| crystal | symmetry | functional | net magnetization [μB per atom] |
|---|---|---|---|
| Ba4CaGa2Bi | I4/mcm, No. 140 | DFT (r2SCAN) | 0.12 |